First-principles data

- ordered Si0.5Ge0.5 (C2/m, #12), at 2 GPa: GGA-PBEsol volume 20.8 Å³ per atom
- Mg5STe4 (I-4m2): GGA-PBEsol (remark: without LO-TO splitting) highest zone-center phonon frequency 307 cm⁻¹